Relaxed structures from a DFT study of tmeda adsorbed on Al-terminated NiAl(100)

They can include metastable forms and reference structures, such as a clean host or a free molecule. Learned potentials proposed many of the starting structures, and made any amorphous part.

A slab (Al48C6H16N2Ni36), relaxed in rev-vdW-DF2 with the first 48 atoms held:
108
Lattice="10.3862 0 0 -3.9947 9.5872 0 0 0 25" pbc="T T F"
Al 1.997 0.4 6
Al 5.992 1.198 6
Al -0.399 1.997 6
Al 3.595 2.796 6
Al 7.59 3.595 6
Al 1.198 4.394 6
Al 5.193 5.193 6
Al -1.198 5.992 6
Al 2.796 6.791 6
Al 6.791 7.59 6
Al 0.399 8.389 6
Al 4.394 9.188 6
Ni 0 0 7.44
Ni 3.995 0.799 7.44
Ni 7.989 1.598 7.44
Ni 1.598 2.397 7.44
Ni 5.593 3.196 7.44
Ni -0.799 3.995 7.44
Ni 3.196 4.794 7.44
Ni 7.19 5.593 7.44
Ni 0.799 6.392 7.44
Ni 4.794 7.19 7.44
Ni -1.598 7.989 7.44
Ni 2.397 8.788 7.44
Al 1.997 0.4 8.881
Al 5.992 1.198 8.881
Al -0.399 1.997 8.881
Al 3.595 2.796 8.881
Al 7.59 3.595 8.881
Al 1.198 4.394 8.881
Al 5.193 5.193 8.881
Al -1.198 5.992 8.881
Al 2.796 6.791 8.881
Al 6.791 7.59 8.881
Al 0.399 8.389 8.881
Al 4.394 9.188 8.881
Ni 0 0 10.321
Ni 3.995 0.799 10.321
Ni 7.989 1.598 10.321
Ni 1.598 2.397 10.321
Ni 5.593 3.196 10.321
Ni -0.799 3.995 10.321
Ni 3.196 4.794 10.321
Ni 7.19 5.593 10.321
Ni 0.799 6.392 10.321
Ni 4.794 7.19 10.321
Ni -1.598 7.989 10.321
Ni 2.397 8.788 10.321
Al 2.809 6.751 11.747
Al 4.381 9.227 11.747
Al 2.002 0.423 11.776
Al 5.989 1.22 11.79
Al -0.391 2.021 11.784
Al 3.615 2.798 11.798
Al 7.57 3.594 11.798
Al 1.19 4.371 11.784
Al 5.196 5.172 11.79
Al -1.204 5.969 11.776
Al 6.806 7.561 11.753
Al 0.385 8.417 11.752
Ni 0.811 6.435 13.131
Ni 4.788 7.236 13.131
Ni 2.402 8.743 13.131
Ni 6.379 9.544 13.131
Ni -1.598 7.989 13.197
Ni 3.955 0.793 13.326
Ni 7.23 5.598 13.326
Ni 8.005 1.656 13.361
Ni 1.711 2.417 13.357
Ni 5.593 3.196 13.392
Ni -0.912 3.974 13.357
Ni 3.18 4.736 13.361
Al -0.313 1.927 14.55
Al 1.112 4.464 14.55
Al 1.934 0.329 14.627
Al 6.009 1.074 14.562
Al 5.176 5.318 14.562
Al -1.136 6.062 14.627
Al 2.798 6.817 14.608
Al 6.765 7.618 14.639
Al 0.425 8.36 14.639
Al 4.392 9.162 14.608
Al 3.665 2.768 14.775
Al 7.52 3.623 14.775
H 6.164 1.891 16.877
H 5.02 4.499 16.876
N 3.733 2.853 17.011
N 7.451 3.537 17.012
H 8.568 1.729 17.084
H -0.843 3.235 17.092
H 1.641 3.154 17.09
H 2.616 4.661 17.084
H 4.432 0.846 17.267
H 6.752 5.544 17.269
H 2.677 1.059 17.369
H -1.879 5.331 17.369
C 6.245 2.799 17.507
C 8.629 2.756 17.472
C 2.555 3.633 17.471
C 4.939 3.592 17.506
C 3.643 1.51 17.642
C 7.542 4.88 17.642
H 6.466 2.457 18.535
H 4.717 3.933 18.535
H 8.656 2.732 18.577
H 2.527 3.656 18.576
H 3.707 1.606 18.741
H 7.478 4.784 18.742

A slab (Al48C6H16N2Ni36), relaxed in rev-vdW-DF2 with the first 48 atoms held:
108
Lattice="10.3862 0 0 -3.9947 9.5872 0 0 0 25" pbc="T T F"
Al 1.997 0.4 6
Al 5.992 1.198 6
Al -0.399 1.997 6
Al 3.595 2.796 6
Al 7.59 3.595 6
Al 1.198 4.394 6
Al 5.193 5.193 6
Al -1.198 5.992 6
Al 2.796 6.791 6
Al 6.791 7.59 6
Al 0.399 8.389 6
Al 4.394 9.188 6
Ni 0 0 7.44
Ni 3.995 0.799 7.44
Ni 7.989 1.598 7.44
Ni 1.598 2.397 7.44
Ni 5.593 3.196 7.44
Ni -0.799 3.995 7.44
Ni 3.196 4.794 7.44
Ni 7.19 5.593 7.44
Ni 0.799 6.392 7.44
Ni 4.794 7.19 7.44
Ni -1.598 7.989 7.44
Ni 2.397 8.788 7.44
Al 1.997 0.4 8.881
Al 5.992 1.198 8.881
Al -0.399 1.997 8.881
Al 3.595 2.796 8.881
Al 7.59 3.595 8.881
Al 1.198 4.394 8.881
Al 5.193 5.193 8.881
Al -1.198 5.992 8.881
Al 2.796 6.791 8.881
Al 6.791 7.59 8.881
Al 0.399 8.389 8.881
Al 4.394 9.188 8.881
Ni 0 0 10.321
Ni 3.995 0.799 10.321
Ni 7.989 1.598 10.321
Ni 1.598 2.397 10.321
Ni 5.593 3.196 10.321
Ni -0.799 3.995 10.321
Ni 3.196 4.794 10.321
Ni 7.19 5.593 10.321
Ni 0.799 6.392 10.321
Ni 4.794 7.19 10.321
Ni -1.598 7.989 10.321
Ni 2.397 8.788 10.321
Al 6.024 1.217 11.741
Al 5.161 5.174 11.741
Al 1.965 0.438 11.791
Al 3.544 2.811 11.792
Al 7.641 3.581 11.792
Al -1.166 5.954 11.791
Al 2.772 6.76 11.765
Al 6.796 7.631 11.752
Al 0.395 8.348 11.752
Al 4.418 9.219 11.765
Al -0.381 2.024 11.851
Al 1.18 4.367 11.851
Ni 4.024 0.771 13.094
Ni 7.161 5.62 13.095
Ni 4.804 7.173 13.117
Ni 2.386 8.806 13.117
Ni 5.593 3.196 13.166
Ni -1.598 7.989 13.193
Ni 0.014 0.019 13.353
Ni 8.003 1.603 13.356
Ni 3.182 4.788 13.356
Ni 0.785 6.372 13.353
Ni 1.514 2.451 13.575
Ni -0.715 3.94 13.575
Al 2.099 0.358 14.609
Al 5.953 1.176 14.579
Al 3.676 2.724 14.6
Al 7.509 3.668 14.6
Al 5.232 5.215 14.579
Al -1.3 6.034 14.609
Al 2.837 6.89 14.567
Al 6.771 7.555 14.617
Al 0.419 8.424 14.617
Al 4.353 9.089 14.567
Al -0.484 1.877 14.851
Al 1.282 4.515 14.851
H 7.927 0.515 17.057
N -0.707 1.722 17.07
H 7.622 2.273 17.085
H 1.704 2.6 17.051
H -0.906 3.792 17.051
H 3.563 4.119 17.085
N 1.505 4.67 17.07
H 3.258 5.876 17.057
H 1.077 6.723 17.305
H 6.113 9.256 17.305
H 1.158 0.704 17.358
H -0.359 5.688 17.358
C 8.271 1.474 17.472
C 2.914 4.918 17.472
C -0.348 3.049 17.646
C 1.147 3.342 17.646
C 0.107 0.633 17.668
C 0.692 5.759 17.668
H 8.207 1.444 18.575
H 2.978 4.948 18.575
H -0.737 3.091 18.68
H 1.536 3.301 18.68
H 0.035 0.672 18.771
H 0.764 5.72 18.77
